We ran r2SCAN+U shifted to the HSE06 gap on MnCrF5 (C2/c, No. 15) and found that its long-wavelength refractive index is 1.56, its optical permittivity ε_opt is 2.44, its index of refraction n for 589 nm light is 1.58, its birefringence Δn at long wavelengths is 0.099, its refractive-index anisotropy at 589 nm is 0.119 and its νd is 32.
We ran r2SCAN on CaSc3Pd8 (R3m) and found that its average interband contribution to Im(ε) in the 800–2500 nm range is 46.
When Nb4InSnC2 (P-6m2, No. 187) is calculated with r2SCAN, the average interband contribution to Im(ε) in the 800–2500 nm range is 35.
When Y2Cu3AuGe4 (P-4m2) is calculated with r2SCAN, the Fermi-level DOS projected onto Y 4d orbitals (per eV per Y atom) is 0.54, the Fermi-level DOS projected onto Cu 3d orbitals (per eV per Cu atom) is 0.14, the Fermi-level DOS projected onto Au 5d orbitals (per eV per Au atom) is 0.14, the Fermi-level DOS projected onto Ge 4s orbitals (per eV per Ge atom) is 0.042 and the Fermi-level DOS projected onto Ge 4p orbitals (per eV per Ge atom) is 0.39.
We ran r2SCAN+rVV10 on C7H11KO9S (P-1, No. 2) and found that its shortest H–O bond length is 0.97 angstrom, its shortest H–C bond length is 1.08 angstrom, its shortest C–O bond length is 1.24 angstrom, its distance between nearest carbon atoms is 1.38 angstrom, its shortest O–S bond length is 1.45 angstrom and its shortest K–O bond length is 2.63 angstrom.
When LaNiRhSnAs (P4/nmm, No. 129) is calculated with r2SCAN, the magnitude of the Ni quadrupole coupling constant is 4.37 MHz, the highest Ni NQR frequency is 2.18 MHz, the rhodium electric field gradient (Vzz) is -2.35 ×10²¹ V/m², the EFG asymmetry parameter η at the Rh site is 0.00, the tin electric field gradient (Vzz) is -10.2 ×10²¹ V/m² and the EFG asymmetry parameter η at the Sn site is 0.00.
When LiPO2F2 (C2/c, No. 15) is calculated with HSE06, the theoretical energy band gap is 7.85 eV.
We ran r2SCAN on La11Ni4Ag9 (Cmmm, No. 65) and found that its number of electrons in occupied 4d states per Ag atom is 9.7 and its EF-referenced center of mass of the occupied Ag 4d partial DOS is -5.01 eV.